Simulation summary

LiSbF$_6$ (#225) was studied in SevenNet-l3i5 (machine-learned potential), where its longitudinal wave velocity of the polycrystalline aggregate equals 3.931 km s⁻¹, its isotropic aggregate V$_S$ equals 2.146 km s⁻¹ and its θ$_D$ from elastic constants equals 284.2 K.

A15 RhNb$_3$ was studied in PET-OMat-S (machine-learned potential), where its longitudinal wave velocity of the polycrystalline aggregate equals 5.959 km s⁻¹, its isotropic aggregate V$_S$ equals 3.195 km s⁻¹ and its θ$_D$ from elastic constants equals 410.6 K.

Within PBEsol, Mn3Ir (Pm-3m) (remark: doubtful: the cell is unstable against strain in DFT) is found to have a longitudinal wave velocity of the polycrystalline aggregate of 6.546 km s⁻¹, an isotropic aggregate V$_S$ of 3.747 km s⁻¹ and a θ$_D$ from elastic constants of 551.0 K.

Within SevenNet-0 (machine-learned potential), Rh$_2$MnSi (#225) is found to have a longitudinal wave velocity of the polycrystalline aggregate of 5.476 km s⁻¹, an isotropic aggregate V$_S$ of 1.877 km s⁻¹ and a θ$_D$ from elastic constants of 267.0 K.

HfLi4Zn (F-43m) was studied in PET-OMat-S (machine-learned potential), where its longitudinal wave velocity of the polycrystalline aggregate equals 3.691 km s⁻¹, its isotropic aggregate V$_S$ equals 2.012 km s⁻¹ and its θ$_D$ from elastic constants equals 264.5 K.

Within optB86b-vdW, LiNbIrAl (F-43m) is found to have a longitudinal wave velocity of the polycrystalline aggregate of 5.745 km s⁻¹, an isotropic aggregate V$_S$ of 3.211 km s⁻¹ and a θ$_D$ from elastic constants of 435.8 K.

Fe5Co2Ni5 (C2/m) was studied in PBEsol, where its longitudinal wave velocity of the polycrystalline aggregate equals 6.207 km s⁻¹, its isotropic aggregate V$_S$ equals 3.246 km s⁻¹ and its θ$_D$ from elastic constants equals 489.8 K.

Within r2SCAN, Al6P4SbAs (C222) is found to have a longitudinal wave velocity of the polycrystalline aggregate of 6.883 km s⁻¹, an isotropic aggregate V$_S$ of 3.927 km s⁻¹ and a θ$_D$ from elastic constants of 462.1 K.